First-principles data

reaction Ti(N(CH3)2)3Cp(g) + 5/2 SiH2Cl2(g) → TiSi2(s) + CpH(g) + 3 CH3NCH2(g) + 1/2 SiCl2(g) + 3/2 H2(g) + 4 HCl(g) / CCSD(T) with measured sublimation enthalpies and rev-vdW-DF2's formation energy of the solid / ΔH_rxn(298 K): 7.22 eV